First-principles data

Formula; Space group; System; Method; Remark; Result; experimental value
gaseous CH2NH2⁺; -; singlet, cation of: aminomethyl radical; ωB97X-D3(BJ); -; "Hirshfeld charge of the CH2 group 0.52 e; Hirshfeld charge of the NH2 group 0.48 e"; -
H-terminated Si(001)-(2×1) with nonrebonded SB steps; -; reaction H* + H* → H2(g) (recombinative desorption) at two neighbouring atoms of a step's edge (Si-H and Ge-H), 4.73 nm² cell; HSE06-D3(BJ)//r2SCAN+rVV10; "r2SCAN+rVV10 missed its lab check on barriers; a spin crossing wasn't calculated; a state with two lone dangling bonds may have a lower, spin-polarized form"; "E_a 2.19 eV; E_a,rev (from adsorbed products) 0.03 eV"; -
AlB2-type vanadium diboride; -; -; optB88-vdW//rev-vdW-DF2; not checked against measurements; enthalpy of formation -0.71 eV atom⁻¹; formation enthalpy = -203.67 kJ/mol (298 K)
O vacancy occupied by two H in amorphous In-Zn oxide with In:Zn = 5:1; -; -; HISS; "a learned potential made the glass; not checked against measurements"; standard deviation over sites of the lowest single-hop migration barrier for H moving between metal atoms, charge state 0 0.24 eV; -
CC(O)O/Ru(10-15) adsorption system; -; -; rev-vdW-DF2; this method missed its lab check; formation energy referenced to gas-phase CH4, H2O and H2 1.75 eV; -
12.5 cat.% V-doped tetragonal ZrO2 (P42/nmc) with compensating vacancies on 3.12% of cation sites; -; stress-free, one quasi-random Zr27V4O64 cell; DFT (LDA); "the same calculation in r2SCAN+rVV10 missed its lab check; the tetragonal cell is distorted, and is tetragonal only on average"; "mean static k value at fixed strain 30.5; minimum principal value of the static relative permittivity tensor at fixed strain 21.7; median principal value of the static relative permittivity tensor, constant strain 32.3; greatest principal value of the static relative permittivity tensor at zero strain change 37.5"; -
(Zn, Ti)-codoped w-AlN with Zn on 8.33% and Ti on 8.33% of cation sites; -; (0001) film at -1% biaxial strain, one quasi-random Al40Zn4Ti4N48 cell, single domain; DFT-r2SCAN; not checked against measurements; "piezoelectric stress coefficient e33 1.45 C/m²; piezoelectric stress coefficient e31 -0.63 C/m²; piezoelectric stress coefficient e15 -0.32 C/m²; substrate-clamped piezoelectric coefficient (e31,f) -1.10 C/m²"; -
SiCl4/Ir(111) adsorption system; -; -; detailed balance with unit sticking on rev-vdW-DF2; this method missed its lab check on binding energies; "log10 k_des(200 °C) in s⁻¹ 11.2; log10 k_des(300 °C) in s⁻¹ 11.9; log10 k_des(400 °C) in s⁻¹ 12.3"; -
amorphous In-Ga-Zn oxide (In:Ga:Zn = 1:3:6); -; "O atom (bonded to 2 Ga and 2 Zn; 3.07 Å from the defect) at an O vacancy holding one H (charge -1; as H on metal; the missing O was bonded to 1 In, 2 Ga and 1 Zn; nearest metals Ga at 1.7 Å, Ga at 1.7 Å, Zn at 1.9 Å, In at 2.6 Å and Ga at 3.2 Å)"; LAK on r2SCAN geometries; "such values missed their lab check; a learned potential made the glass; metals trap two of the electrons, and in HSE06 such forms are almost never as stable as charge +1"; oxygen-17 quadrupolar coupling C_Q 2.57 MHz; -
amorphous InGaZnO4 with 6.9 OH per nm²; -; N atom (bonded to 2 C and Si, and to Ga of the surface) of intact adsorbed SiH(NMe2)3, coverage 0.86 per nm²; PBEsol ΔSCF on r2SCAN+rVV10 geometries; "not checked against measurements; one small patch, and a learned potential made the glass; the surface is metastable, as it has a lower form; at best metastable, as a reacted form is lower"; ΔBE(N 1s) vs. N bonded to 2 C and Si in SiH(NMe2)3(g) 0.28 eV; -
gas-phase dissociation CoCp(CO)(N2) → CoCp(CO) + N2; -; -; ωB97M-V//ωB97X-D3(BJ); "not checked against measurements; a ground state's spin is unsure"; BDE(0 K) 0.07 eV; -
the aqueous cleavage of the Ga-Sb bond of Ga(OH)2(H2O)-SbH2 (a cluster model of GaSb) by HF; -; 3 further explicit waters, etchant at 1 mol/L, a path on which the metal first binds the new group; ωB97M-V/SMD//B3LYP-D4; "this method missed its lab check; includes the metal's uptake of water; the metal may hold too few waters"; relative electronic energy of the product complex (separated reactants set to zero) -52.8 kJ/mol; -
bare Rh(111); -; "reaction OMe* → O* + CH3* (ligand's decomposition on a metal; following MeOH → OMe* + H), 0.99 nm² cell"; rev-vdW-DF2//r2SCAN+rVV10; "not checked against measurements; its electronic state is in doubt; r2SCAN+rVV10's magnetism here may be an artefact"; "energy of the products relative to the reactants 0.05 eV; reaction energy to the product at the most stable site found -0.17 eV"; -
gas-phase dissociation AlMe3(AsH3)⁺ → AlMe2(AsH3) + CH3⁺; -; -; ωB97M-V//ωB97X-D3(BJ); not checked against measurements; energy change on dissociation at 0 K 5.18 eV; -
Si-doped polar orthorhombic HfO2 (Pca2₁) with Si on 6.25% of cation sites; -; clamped to the polar phase's (001) plane at -3% biaxial strain, in its own lowest orientation, one quasi-random Hf30Si2O64 cell; DFT-r2SCAN; not checked against measurements; film energy relative to the polar orthorhombic phase (Pca2_1) film -8.2 meV per formula unit; -
three-pulse thermal ALD process for TaSi2 with TaF5 first, SiH4 second and H2 third on Si-terminated TaSi2(10-12); -; doses: 10 Pa for 2 s then 100 Pa for 10 s then 100 Pa for 10 s, with 5 s purges; a mean-field microkinetic model on rev-vdW-DF2 (worse than guessing on published processes); "this model missed its lab check; some by-products' volatility is assumed; saturation is unsure, as dense layers rebuild the surface; a dose's limit may be the assumed depth at some temperatures"; "T_min of the ALD window (scan range 50–400 °C) 150 °C; highest temperature of the ALD window, scanned from 50 to 400 °C 400 °C"; -
Si–C bond cleavage in the SiC or SiCO cluster model Si(OH)F2-CH2SiH3 by OH⁻ in aqueous solution; -; 3 further explicit waters, etchant at 1 mol/L, associative path; PBE0-D3(BJ)/SMD//B3LYP-D4; this method missed its lab check; "relative Gibbs energy of the pre-reactive complex (25 °C, separated reactants as zero) -28.0 kJ/mol; Gibbs activation energy ΔG‡ of TS1 measured from the separate reactants (2 H transfers with formation of the Si-O bond, 25 °C) 31.0 kJ/mol; free energy of the adduct intermediate relative to the isolated reactants at 25 °C -29.4 kJ/mol; Gibbs energy of the Si–C cleavage/H-transfer transition state (TS2) at 25 °C measured from the reactants at infinite separation 91.2 kJ/mol; Gibbs free energy change from the separated reactants to the product complex at 25 °C -106.4 kJ/mol"; -
clean (0001) face of Al2O3 in the alpha phase; -; "F atom (bonded to Si, and to Al of the surface; F-Si 1.89 Å, F-surface Al 1.76 Å) of intact adsorbed SiF4, coverage 0.73 per nm²"; PBEsol ΔSCF on r2SCAN+rVV10 geometries; "its lab check passed, but had no case like this; partly dissociated, with a bond stretched by over 18%; a bond of the surface opens"; E_B(F 1s) (adsorbate-free surface E_vac = 0, calibrated to one experimental line) 692.10 eV; -
Mo/Mo via interface, bcc (110) on both sides, with 3.6 C atoms/nm² at the interface; -; listed from the bottom up, close-packed rows parallel; DFT-PBEsol; "the same calculation in r2SCAN missed its lab check; an idealized interface"; work of separation at the weakest cut 5.74 J m⁻²; -
gaseous WCl5(OiPr); -; name: pentachloro(isopropoxo)tungsten; r2SCAN-D4//ωB97X-D3(BJ); not checked against measurements; "vertical IP 9.86 eV; vertical first electron affinity 3.08 eV; EA_ad 3.37 eV; E(neutral) − E(anion) at the anion's equilibrium geometry 3.47 eV"; -
substitutional N on the O site in amorphous In-Ga-O (In:Ga = 3:1); -; at an O site originally bonded to In at 2.15 Å, In at 2.16 Å, In at 2.17 Å, In at 2.21 Å; DFT-HSE06; "a learned potential made the glass; not checked against measurements, and a related check on crystals missed; one site in one model; includes a lasting rearrangement of the glass"; (-1/+1) level relative to the valence band maximum 1.15 eV; -
CCN adsorbed on Al/Rh-terminated RhAl(110); -; -; RPBE//rev-vdW-DF2; the same calculation in rev-vdW-DF2 missed its lab check; formation energy referenced to gas-phase CH4, NH3 and H2 5.34 eV; -
2H-MoSe2:V (P63/mmc, 12.5% Mo-site substitution, [V] = 2.0×10²¹ cm⁻³); -; bulk layered crystal, periodic array of neutral dopants, at the undoped r2SCAN+rVV10 lattice, no spin-orbit coupling; TASK on r2SCAN+rVV10 geometries; the same calculation in HSE06 missed its lab check; "c-axis optical effective mass of the pure host with the Fermi level rigidly shifted to give the same hole density 1.59 mₑ; rigid-band in-plane (⊥ c) optical effective mass of the undoped host at the same hole density 0.857 mₑ"; -
zinc-blende aluminium phosphide; F-43m, No. 216; aluminum-site arsenic, charge +2, no free-carrier scattering, 1e20 defects/cm³; HSE06 (partly with r2SCAN force constants) + T-matrix and Boltzmann transport; "the same calculation in r2SCAN missed its lab check on dopants that give free carriers; the defect's scattering is probably a little low"; "phonon thermal conductivity k_ph at 300 K for a Casimir length of 20 nm 11.3 W/(m K); phonon thermal conductivity k_ph at 300 K for a Casimir length of 100 nm 23.7 W/(m K); phonon thermal conductivity k_ph at 300 K for a Casimir length of 1000 nm 41.4 W/(m K)"; -